Calculated properties

| Formula | Symmetry | System | Method | Result |
|---|---|---|---|---|
| As1 P2 Y4 | P2₁/m | - | DFT (PBEsol) | density of states within about 0.4 eV of the Fermi level 0.582 states/eV per atom |
| AuCu6In | P-6m2 | neutral Cu vacancy (site 1 of 2), 24-atom cell, from the pure elements | r2SCAN meta-GGA | defect formation energy 0.67 eV |
| ScTaCo2Bi2 | Pmn21 | (110) surface, 7.7 Å film | HSE06 hybrid DFT | calculated smallest direct gap 0.654 eV |
| (100)-oriented B4 Sc1 surface | P4/mbm | 13.8-Å-thick slab | SevenNet-0 (machine-learned potential) | surface energy 2.00 J/m² |
| Zr2TiSn2Se10 | P3m1 | - | HSE06+D3(BJ) | calculated widest gap near the Fermi level 0.795 eV; calculated gap between filled and empty levels 0.795 eV |
| Ba3 Ca1 O9 Ru2 | P-3m1 | - | HSE06 hybrid DFT | density of states within about 0.4 eV of the Fermi level 0.407 states/eV per atom |
| Cd1 Mg1 O4 Zn2 | Cmmm | point defect Cl_O (next to 2 Cd, 2 Mg and 2 Zn), 1 of 16 replaced | r2SCAN meta-GGA | lattice constant a 6.516 Å; lattice constant b 8.634 Å; lattice constant c 3.225 Å; mean distance from the doped site to its 6 nearest neighbours 2.534 Å; change in volume per atom 8.461 % |
| Ba4Ga2O | P21/m | Al substituting for Ga (7-fold site), 1 in 8 | HSE03 | density of states within about 0.4 eV of the Fermi level 0.668 states/eV per atom |